When an Ir atom occupying a Sc lattice site in hexagonal delafossite ScCuO2 (1 in every 8 substituted) is calculated with HSE06, the energy of substitution is 8.0 eV.
We ran HSE06 on an Au atom occupying a Pd lattice site in Hf2PdAg3 (P4mm) (1 in every 4 substituted) (remark: doubtful: it includes the strain energy of another functional's geometry) and found that its energy of substitution is 0.7 eV.